Computed values

polar orthorhombic (Pca21) HfO$_{2}$ with Sc on 6.25% of the cation sites and compensating vacancies on 1.56% of the O sites, clamped to the polar phase's (111) plane at -1% biaxial strain, in its own lowest orientation, one quasi-random Hf30Sc2O63 cell
functional: r²SCAN+rVV10
mean Bader charge of Sc: 2.11 e
mean Bader charge of Hf: 2.73 e
mean Bader charge of O: -1.36 e